Formula & System & Functional & Remark & Result \\
\hline
SiH2OH(ads) → SiHOH(ads) + H(ads) on the Ru(0001) surface & - & rev-vdW-DF2 & this method missed its lab check; a bond is so stretched that an adsorbate may be little more than its pieces & energy barrier for the surface reaction from the adsorbed initial state 0.00 eV \\
the gas-phase dissociative electron attachment e⁻ + GaH2(OtBu) → GaH(OtBu) + H⁻ & - & B2GP-PLYP-D3(BJ)//ωB97X-D3(BJ) & not checked against measurements & thermochemical threshold at 0 K 2.76 eV \\
antipolar orthorhombic Pbca ZrO2 with a tellurium cation fraction of 3.12% & zero stress, one Zr31TeO64 special quasirandom structure (SQS) & r2SCAN+rVV10 & not checked against measurements & smallest pseudocubic lattice constant 5.042 Å; pseudocubic lattice parameter bpc, with apc ≤ bpc ≤ cpc 5.093 Å; longest pseudocubic lattice constant 5.269 Å \\
hydrogen at the Σ19 (116)[1-10] symmetric tilt boundary of body-centered cubic Mo & one segregated atom for every 0.61 nm² of boundary & RPBE & only its sign in r2SCAN was checked against measurements & solute-induced change in the work of separation per solute atom in the Rice-Wang model, solute staying where cleavage leaves it (negative = embrittling) -0.32 eV \\
polar Pca2₁ Hf0.5Zr0.5O2 containing Sc on 6.25% of cation sites together with compensating O-site vacancies on 1.56% of O sites & +2% biaxial strain relative to the polar phase's (001) plane, lowest-energy orientation for this phase, one Hf15Zr15Sc2O63 SQS cell & DFT-r2SCAN & not checked against measurements & energy difference from the polar Pca2_1 film, E − E_film(Pca2_1) -14.5 meV per formula unit \\
gaseous TaEtCl4 & - & PBE0-D3(BJ) & - & d_Ta-C (central atom-ligand bond) 2.138 Å; closest Ta-Cl separation between the central atom and its ligands 2.265 Å; longest Ta–Cl distance from central atom to ligand 2.313 Å; intrinsic atomic orbital (IAO) charge of the central Ta atom 1.35 e; q_Bader(Ta), central atom 2.51 e \\
GaN (wurtzite, P6_3mc) & (0001) film, 0% biaxial strain, single-domain & DFT (LDA) & not checked against measurements & piezoelectric coefficient e33 0.81 C/m2; piezoelectric coefficient e31 -0.47 C/m2; piezoelectric coefficient e15 -0.32 C/m2; effective e31 of a clamped film -0.66 C/m2 \\
corundum (aluminum oxide) & Li(Al), N_defect = 1e20 cm^-3, charge state -2, free-carrier scattering omitted & PBEsol (partly with r2SCAN force constants) + T-matrix and Boltzmann transport & the same calculation in r2SCAN missed its lab check on dopants that give free carriers; the defect's scattering is probably a little low & mean defect-induced phonon scattering rate at 2 THz 0.33 ns⁻¹; mean defect-induced phonon scattering rate at 3 THz 1.5 ns⁻¹; mean defect-induced phonon scattering rate at 4 THz 4.3 ns⁻¹; mean defect-induced phonon scattering rate at 6 THz 30 ns⁻¹; mean defect-induced phonon scattering rate at 8 THz 75 ns⁻¹; mean defect-induced phonon scattering rate at 12 THz 140 ns⁻¹ \\
α-cristobalite SiO2(101) surface with 4.9 single silanols/nm² & etch step (*O)3Zr(OH) + HCl(g) → (*O)3ZrCl + H2O(g) (HCl replacing OH; Zr in place of the reacting Si atom), simulation box with 1.63 nm² in-plane area & r2SCAN+rVV10 & - & computed band gap of the thin slab before the reaction step, including surface states 6.32 eV; computed gap between the highest occupied and lowest unoccupied levels of the thin slab, surface states included, after the step and loss of any gaseous product 6.10 eV \\
ZrO2:La,Si (antipolar Pbca, La = 12.5% of cations, Si = 6.25% of cations, compensating V_O = 3.12% of O sites) & zero stress, one Zr26La4Si2O62 special quasirandom structure (SQS) & DFT (LDA) & not checked against measurements & computed band-gap energy (counting any defect levels) 3.6 eV \\
amorphous In-Ga-Zn oxide (In:Ga:Zn = 2:1:2) & Zn atom (bonded to 4 O; 3.99 Å from the defect) at interstitial H (charge +1; as a hydroxyl; nearest metals Ga at 2.3 Å, Zn at 2.5 Å, In at 2.5 Å, Ga at 2.6 Å and Zn at 2.9 Å) & LAK on r2SCAN geometries & such values missed their lab check; a learned potential made the glass & zinc-67 quadrupolar coupling C_Q 9.9 MHz \\
surface reaction SiH2* → SiH* + H* on the Ni-terminated δ-Ni2Si(100) surface (axes b < a < c) & - & harmonic transition-state theory on optB88-vdW//rev-vdW-DF2 & the same calculation in rev-vdW-DF2 missed its lab check on barriers; the surface itself rearranges & log10(kf/s⁻¹) at 200 °C 9.9; log10(kf/s⁻¹) at 300 °C 10.5; log10(kf/s⁻¹) at 400 °C 10.9; log10(k_rev/s⁻¹) at 300 °C, per site at unit coverages 10.7 \\
bare TiN(100) & bis(tert-butylimido)bis(dimethylamido)molybdenum adsorbed on a full inhibitor layer of ethanol (bound by EtOH → C2H5O* + ½ H2; 6.7 per nm²), less one molecule per cell,, 1.78 nm² cell & transition-state theory on optB88-vdW//r2SCAN+rVV10 & not checked against measurements; with estimated vibrations & log10[k_des,mol (s⁻¹)] at 150 °C 10.1; log10[k_des,mol (s⁻¹)] at 250 °C 12.0 \\
clean AlN(10-10) & Cl atom (bonded to Hf, and to Al of the surface; one of 4 alike) of intact adsorbed HfCl4, θ = 1.08 nm⁻² & r2SCAN on r2SCAN+rVV10 geometries & - & net Bader charge of the chlorine atom in the ground state -0.77 e; Bader charge of Cl with the core hole (hole charge included) -0.02 e; Bader electron gain ΔN of the adsorbate in response to core ionization (overestimates the transferred charge) 0.22; range (max − min) of Cl 2p3/2 shifts over like atoms in the initial-state approximation 0.14 eV \\
extra gallium atom in CH2-bridged organosilicate glass (SiCOH) with a CH2 bridge fraction of 0.25 & in the +2 charge state, mean over the most stable site of each cell & DFT-r2SCAN & the glass is a bond-switching model & QB(Ga) 1.27 e; total spin moment M_tot 1 μB \\
low-density non-crystalline InGaZnO4 (mass density 5.53 g/cm³) & O atom (bonded to 1 In, 1 Ga and 2 Zn; 2.49 Å from the defect) at an O vacancy holding two H (charge 0; as two H on metals; the missing O was bonded to 2 In, 1 Ga and 1 Zn; nearest metals Ga at 1.7 Å, Zn at 2.1 Å, In at 2.5 Å, In at 2.8 Å and Ga at 2.9 Å) & DFT-r2SCAN & not checked against measurements; a learned potential made the glass; with the core hole its sign may differ & initial-state O 1s binding energy relative to the average for oxygen in the defect-free film 0.13 eV; defect-induced initial-state shift in the O 1s binding energy of the same atom -0.41 eV \\
Nb on S's site in free-standing monolayer 2H-WS2 & - & dielectric-dependent range-separated hybrid r2SCAN & such values missed their lab check & transition level ε(+/0) measured from the VBM 1.11 eV; transition level ε(+/0) measured down from the CBM 1.82 eV; (+1/0) charge transition level relative to the vacuum level -5.32 eV; transition level ε(0/−) measured from the VBM 2.66 eV; transition level ε(0/−) measured down from the CBM 0.27 eV; (0/-1) charge transition level relative to the vacuum level -3.78 eV \\
wurtzite GaN with Zn on 25% of the cation sites and Ti on 25% of the cation sites & stress-free, one quasi-random Ga24Zn12Ti12N48 cell, single domain & DFT-r2SCAN & the same calculation in r2SCAN+rVV10 missed its lab check & piezoelectric charge coefficient (d33) 5.1 pm/V; piezoelectric charge coefficient (d31) -2.2 pm/V; piezoelectric charge coefficient (d15) -2.4 pm/V; piezoelectric strain coefficient d33,f of a laterally clamped film, along c 3.32 pm/V \\
dissociative ionization of gaseous V(SiH3)3 by electron impact to give V(SiH3)2 + SiH3⁺ + 2 e⁻ & - & r2SCAN-D4//ωB97X-D3(BJ) & not checked against measurements & thermochemical threshold at 0 K 9.99 eV \\
aqueous-phase [NbO(C2H3O2)(OH)3(H2O)]− & octahedral, singlet, ligand bound by 1 carboxyl O; ligand, in any protonation state: acetate & B3LYP-D4/C-PCM with 12 explicit outer waters & - & Nb–O(ligand carboxyl) bond distance (mean) 2.105 Å; average Nb–O distance to the oxo ligands 1.755 Å; average Nb–O distance to the hydroxo ligands 1.989 Å; mean Nb–O(water) bond distance 2.465 Å; number of H-bonds donated to outer-shell waters 4; no. of H-bonds accepted from outer H₂O 7 \\
m-hafnia & Fe(Hf), charge -2, spin 2, about C1 symmetry, nucleus: O with 3 Hf at 2.11 to 2.19 Å and 1 Fe at 2.23 Å, 2.23 Å from the atom with the most spin, mean of 2 alike & r2SCAN on HSE06 geometries & in a test radical the isotropic part was over 25% off the all-electron value & a_iso(¹⁷O) -8.30 MHz; b(¹⁷O) in A∥ = a + 2b -1.47 MHz \\
restructured a-Si3N4 with NH2 and NH & one impact of a neutral 15 eV Ar atom, incident along the normal, aimed at a point 0.1 Å from the highest Si atom, on a line that passes 0.60 Å from H 0.7 Å above the top and 0.66 Å from N at the top, slab at 0 K, at the moment of the greatest force on the projectile & DFT-r2SCAN & not checked against measurements; one trajectory, not a mean; a learned potential made the glass & potential energy relative to the slab at rest and the projectile at infinity 5.07 eV \\
Ge(100)-(2×1), with one H on each dimer atom & band of the Ge-H stretch of GeH bonded to three Ge (one mode per cell) at the reacting site before the step Ge-H* + SiMe3(NMe2) → Ge-NMe2* + SiHMe3, 1.3 nm² cell & rev-vdW-DF2 & not checked against measurements & infrared intensity per cell for polarization perpendicular to the surface 24 km/mol \\
silicon & Sb(Si)-F(i) complex, charge 0, atom: Si with 1 F at 1.76 Å, 3 Si at 2.36 Å and 1 Sb at 2.71 Å, 1.8 Å from the defect & PBEsol ΔSCF on r2SCAN geometries & such values missed their lab check; one k-point can split like atoms by about 0.3 eV; the frozen core may make Si's shifts 10 to 20% too large & Si 2p core-electron binding energy shift (ΔCEBE) relative to the pristine lattice 0.51 eV \\